Calculated properties

r²SCAN-D4//PBE0-D3(BJ) run on gas-phase reaction Al(NEt2)3 + H2S → Al(NEt2)2(SH) + HNEt2 (remark: not checked against measurements; the reactants first form a complex; the barrier from the reactants' complex may be much higher) finished: activation enthalpy at 298 K (one step, from separated reactants) = -22.5 kJ/mol
CCSD(T)//PBE0-D3(BJ) run on gas-phase reaction RuCpEt(CO)2 + H2O → RuCp(OH)(CO)2 + C2H6 (remark: not checked against measurements; the barrier from the reactants' complex may be much higher) finished: activation enthalpy at 298 K (one step, from separated reactants) = 222.0 kJ/mol
PBE0-D3(BJ)//ωB97X-D3(BJ) run on the gas-phase reaction Hf(CH3O)3Cp + C6H5OH → Hf(OC6H5)(CH3O)2Cp + CH3OH, second reactant: a molecular model of a phenolic hydroxyl; surface modeled: an oxidised carbon mask, or a resist (remark: not checked against measurements; the saddle lies below the separated products) finished: activation enthalpy at 298 K (from separated reactants, singlet path) = -22.6 kJ/mol
CCSD(T)//PBE0-D3(BJ) run on the gas-phase reaction VEt4 + NH3 → VEt3(NH2) + C2H6 (remark: not checked against measurements; the barrier from the reactants' complex may be much higher) finished: activation enthalpy at 298 K (one step, from separated reactants) = 62.8 kJ/mol
ωB97M(2)//PBE0-D3(BJ) run on gas-phase reaction InH2Et → InH3 + C2H4 (remark: not checked against measurements) finished: activation enthalpy at 298 K (one step) = 146.6 kJ/mol
ωB97M(2)//PBE0-D3(BJ) run on gas-phase reaction SnMe3(iPr) → SnHMe3 + propene (remark: not checked against measurements) finished: activation enthalpy at 298 K (one step) = 335.6 kJ/mol
PW6B95-D3(BJ)//ωB97X-D3(BJ) run on the gas-phase addition WOF4 + SiH4 → WH(SiH3O)F4 (remark: not checked against measurements) finished: activation enthalpy at 298 K (from separated reactants, singlet path) = 100.9 kJ/mol
r²SCAN-D4//ωB97X-D3(BJ) run on bimolecular gas-phase addition step HCl + OsO4 → OsO3(OH)Cl (remark: not checked against measurements) finished: activation enthalpy at 298 K (from separated reactants, singlet path) = 68.4 kJ/mol